Simulation summary

compound  case  functional  nearest-neighbour Au–P distance, charge state 0 [Å]  distance of the Au atom from the lattice site, charge 0 [Å]  nearest-neighbour Au–P distance, charge state -1 [Å]  distance of the Au atom from the lattice site, charge -1 [Å]  nearest-neighbour Au–P distance, charge state -2 [Å]  distance of the Au atom from the lattice site, charge -2 [Å]
InP (indium phosphide)  substitutional Au on the In site (AuIn)  DD-RSH-CAM  2.42  0.11  2.44  0.03  2.43  0.01